Formula	Symmetry	Case	Theory	Result
(010) Li2 O2 Pd1 surface	Immm, no. 71	7.6 Å slab	PW91	computed smallest direct gap 1.425 eV
(112̄0) PbSb2O6-type CaSb₂O₆ surface	P3̄1m, no. 162	5.3 Å slab	MACE-MPA-0 (machine-learned potential)	surface energy 1.19 J/m2